| formula | symmetry | system | theory | remark | result |
|---|---|---|---|---|---|
| α-cristobalite SiO2(101) with 4.9 single silanols per nm² | - | reaction O-HfCl3* + H2 → O-HfHCl2* + HCl (co-reactant's ligand exchange; following O-H* + HfCl4 → O-HfCl3* + HCl; the grafted Hf is bonded to one O and one OH of the surface), 1.63 nm² cell | transition-state theory on RPBE//r²SCAN+rVV10 | r2SCAN+rVV10 missed its lab check on barriers; the products lie above the transition state | decadic logarithm of the rate per available site in 1/s, from the gas phase over the barrier, at 1 Torr and 100 °C -20.2; decadic logarithm of the rate per available site in 1/s, from the gas phase over the barrier, at 1 Torr and 200 °C -15.2; decadic logarithm of the rate per available site in 1/s, from the gas phase over the barrier, at 1 Torr and 300 °C -12.0; decadic logarithm of the rate per available site in 1/s, from the gas phase over the barrier, at 1 Torr and 400 °C -9.7 |
| InHg | R-3m | relaxed using the r2SCAN functional | LAK + Boltzmann transport with a constant mean free path | the same calculation in r2SCAN missed its lab check | ordinary Hall coefficient R_0 at 295 K in a weak field parallel to a (negative for electron-like carriers) -0.406 ×10⁻¹⁰ m³/C; R_H (ordinary, B → 0, B ∥ c, T = 295 K, negative if electron-like) -0.456 ×10⁻¹⁰ m³/C; orientationally averaged weak-field ordinary Hall coefficient at 295 K -0.422 ×10⁻¹⁰ m³/C |
| aqueous [TeO(C6H4O2)(OH)3]⁻ | - | octahedral, singlet, ligand bound by 2 phenolic O; ligand, in any protonation state: catecholate | B3LYP-D4/C-PCM with no outer waters | - | highest harmonic frequency 3738 1/cm |
| single gas-phase pair of neutral V and Re atoms | - | lowest electronic state found, relative to the separated-atom limit | scalar-relativistic CCSD(T) | not checked against measurements | interaction energy at a separation of 0.9 Å 211.5 eV |